[PBEsol+DMFT] CrAl3 in P63/mmc, (0001) surface, 6.8 Å film: largest lasting magnetic moment of any d shell in the paramagnetic regime = 2.695 μ_B, max. instantaneous d moment = 3.162 μ_B
[PBEsol+DMFT] CrV2S6 in #12, free-standing 2D crystal, thickness 1 layer: largest lasting magnetic moment of any d shell in the paramagnetic regime = 2.579 μ_B, max. instantaneous d moment = 2.955 μ_B
[PBEsol+DMFT] beta-Mn-type Al2Mo3C: largest lasting magnetic moment of any d shell in the paramagnetic regime = 0.150 μ_B, max. instantaneous d moment = 1.752 μ_B
[PBEsol+DMFT] CoTeBr in #59, neutral Br-on-Te antisite defect (BrTe), supercell size: 24 atoms: largest lasting magnetic moment of any d shell in the paramagnetic regime = 0.540 μ_B, max. instantaneous d moment = 1.462 μ_B
[PBEsol+DMFT] NbVO4 in #88, (001)-oriented surface, d_slab = 5.1 Å: largest lasting magnetic moment of any d shell in the paramagnetic regime = 1.911 μ_B, max. instantaneous d moment = 2.118 μ_B
[PBEsol+DMFT] Co3MnB2 in #42, (110)-oriented surface, d_slab = 5.4 Å: largest lasting magnetic moment of any d shell in the paramagnetic regime = 3.556 μ_B, max. instantaneous d moment = 3.717 μ_B
[PBEsol+DMFT] RuLaBa2O6 in #148, Sn dopant on a Ru site (SnRu), sublattice concentration 1/4 (remark: not the ground state): largest lasting magnetic moment of any d shell in the paramagnetic regime = 2.123 μ_B, max. instantaneous d moment = 2.517 μ_B
[PBEsol+DMFT] MnCN2 in #166, O dopant on a N site (ON), sublattice concentration 1/16: largest lasting magnetic moment of any d shell in the paramagnetic regime = 4.758 μ_B, max. instantaneous d moment = 4.783 μ_B
[PBEsol+DMFT] stannite-type SnZnCu2S4, Ti dopant on a Cu site (TiCu), sublattice concentration 1/8: largest lasting magnetic moment of any d shell in the paramagnetic regime = 1.756 μ_B, max. instantaneous d moment = 2.073 μ_B
[PBEsol+DMFT] ZnB2CrO6 in #148, neutral Zn-on-Cr antisite defect (ZnCr), supercell size: 40 atoms: largest lasting magnetic moment of any d shell in the paramagnetic regime = 2.616 μ_B, max. instantaneous d moment = 2.897 μ_B
[PBEsol+DMFT] CrCaP2O7 in #2, neutral Ca-on-Cr antisite defect (CaCr), supercell size: 44 atoms (remark: not the ground state): largest lasting magnetic moment of any d shell in the paramagnetic regime = 3.915 μ_B, max. instantaneous d moment = 3.960 μ_B
[PBEsol+DMFT] NiZr2P2 in #194, (10-10)-oriented surface, d_slab = 6.5 Å: largest lasting magnetic moment of any d shell in the paramagnetic regime = 0.070 μ_B, max. instantaneous d moment = 1.024 μ_B, QP mass enhancement = 1.089
[PBEsol+DMFT] NiPt6W in #123, Al dopant on a Pt site (AlPt) (next to 8 Pt and 4 W), sublattice concentration 1/24: largest lasting magnetic moment of any d shell in the paramagnetic regime = 0.785 μ_B, max. instantaneous d moment = 1.043 μ_B
[PBEsol+DMFT] Co3Ti in #166, (0001)-oriented surface, d_slab = 12.3 Å: largest lasting magnetic moment of any d shell in the paramagnetic regime = 0.586 μ_B, max. instantaneous d moment = 1.633 μ_B, QP mass enhancement = 1.862
[PBEsol+DMFT] RhNiKCl6 in #149: largest lasting magnetic moment of any d shell in the paramagnetic regime = 1.877 μ_B, max. instantaneous d moment = 1.911 μ_B
[PBEsol+DMFT] V5P3 in #193, C dopant on a P site (C(P)), sublattice concentration 1/12: largest lasting magnetic moment of any d shell in the paramagnetic regime = 0.333 μ_B, max. instantaneous d moment = 1.906 μ_B
[PBEsol+DMFT] Mo3WSe4Te4 in #25: largest lasting magnetic moment of any d shell in the paramagnetic regime = 0.024 μ_B, max. instantaneous d moment = 1.772 μ_B
[PBEsol+DMFT] MnCo5 in P4/mmm: largest lasting magnetic moment of any d shell in the paramagnetic regime = 0.887 μ_B, max. instantaneous d moment = 2.250 μ_B, QP mass enhancement = 1.973
[PBEsol+DMFT] Fe5Si3 in #140: largest lasting magnetic moment of any d shell in the paramagnetic regime = 0.978 μ_B, max. instantaneous d moment = 1.927 μ_B
[PBEsol+DMFT] VHf6As2 in #189, (10-10)-oriented surface, d_slab = 6.4 Å: largest lasting magnetic moment of any d shell in the paramagnetic regime = 0.251 μ_B, max. instantaneous d moment = 1.866 μ_B, QP mass enhancement = 1.027
[PBEsol+DMFT] NiCoFe in #62, (001)-oriented surface, d_slab = 3.7 Å: largest lasting magnetic moment of any d shell in the paramagnetic regime = 2.766 μ_B, max. instantaneous d moment = 2.900 μ_B
[PBEsol+DMFT] MoCaSiO5 in #15, Bi dopant on a Si site (BiSi), sublattice concentration 1/4: largest lasting magnetic moment of any d shell in the paramagnetic regime = 1.589 μ_B, max. instantaneous d moment = 2.106 μ_B
[PBEsol+DMFT] Ni2Pt3Co in #65, (010)-oriented surface, d_slab = 5.7 Å: largest lasting magnetic moment of any d shell in the paramagnetic regime = 1.806 μ_B, max. instantaneous d moment = 1.983 μ_B
[PBEsol+DMFT] DyRh2Si2 in I4/mmm, (100) surface, 4.0 Å film: largest lasting magnetic moment of any d shell in the paramagnetic regime = 0.050 μ_B, max. instantaneous d moment = 1.140 μ_B, QP mass enhancement = 1.036